r²SCAN gives CsNa$_{2}$S$_{3}$SbSe (Cm) a calculated E$_{gap}$ of 2.52 eV.

PBEsol predicts that AgBaBr$_{3}$ (C2/m) has a heat of formation of -1.57 eV per atom.